{"compound": "rhombohedral HgCd2Zn2S5", "space_group": "R3m", "system": "+1% biaxial strain in the (0001) plane", "method": "GGA-PBEsol", "hole mass (harmonic mean over directions) [m_e]": 0.255, "energy relative to the unstrained cell [meV/atom]": 1.446, "mean in-plane stress, positive in tension [GPa]": 1.025}